DFT (PBEsol) gives Ru_6 cluster on the clean m-ZrO2(-111) surface (putative global minimum, unreacted with the surface) (remark: the same calculation in r2SCAN+rVV10 missed its lab check) an energy per atom relative to the bulk metal of 2.39 eV, a binding energy per atom against free atoms (positive if bound) of 5.38 eV, an energy to split into adsorbed clusters of 4 and 2 atoms of 4.14 eV and an energy to split into adsorbed clusters of 3 and 3 atoms of 4.41 eV.

r2SCAN+rVV10 predicts that Pd_4 cluster adsorbed on Ru(0001) (putative global minimum, unreacted with the surface) (remark: this method missed its lab check; a larger cell may hold a lower, longer shape; this method wrongly makes the bulk metal magnetic) has an energy per atom relative to the bulk metal of 0.07 eV.

r2SCAN+rVV10 predicts that a 2-atom Co cluster on bare NiSi(010), in the setting Pnma, whose b is the shortest axis (putative global minimum, including any reaction with the surface) (remark: this method missed its lab check; may include a change of the surface itself; it reacts with the surface, and a lower structure may well be missing; the thin slab distorts; the surface is metastable, as it has a lower form; the reference is hcp Co, though this method puts fcc lower) has an energy per atom relative to the bulk metal of -0.12 eV.

r2SCAN+rVV10 gives a 4-atom Rh cluster on bare TiN(111), ending in Ti (lowest form found, unreacted with the surface) (remark: this method missed its lab check; a larger cell may hold a lower, longer shape; the slab's magnetism may be an artefact) an energy per atom relative to the bulk metal of -0.59 eV, a binding energy per atom against free atoms (positive if bound) of 6.38 eV and an energy to split into adsorbed clusters of 2 and 2 atoms of 0.45 eV.

rev-vdW-DF2 gives a 2-atom Ru cluster on α-cristobalite SiO2(101) at 4.9 F nm⁻² (putative global minimum, unreacted with the surface) (remark: the same calculation in r2SCAN+rVV10 missed its lab check; rests on an intact structure that is metastable against reacting with the surface) an energy per atom relative to the bulk metal of 5.03 eV and a binding energy per atom against free atoms (positive if bound) of 2.13 eV.

DFT (PBEsol) gives a 3-atom Mo cluster on a free monolayer of MoS2, with one top S in 16 missing (lowest form found, unreacted with the surface) (remark: the same calculation in r2SCAN+rVV10 missed its lab check; rests on an intact structure that is metastable against reacting with the surface; the flat form isn't level) an energy per atom relative to the bulk metal of 2.50 eV and a binding energy per atom against free atoms (positive if bound) of 4.62 eV.

rev-vdW-DF2 gives Ta_4 cluster on the clean m-HfO2(-111) surface (putative global minimum, unreacted with the surface) (remark: the same calculation in r2SCAN+rVV10 missed its lab check) an energy per atom relative to the bulk metal of 2.46 eV and a binding energy per atom against free atoms (positive if bound) of 5.80 eV.

r2SCAN+rVV10 gives Co_2 supported on non-terminated Ge(100) with a p(2×2) buckled-dimer structure (putative global minimum, including any reaction with the surface) (remark: this method missed its lab check; an atom lies within the surface; it reacts with the surface, and a lower structure may well be missing; the reference is hcp Co, though this method puts fcc lower) an energy per atom relative to the bulk metal of 0.92 eV.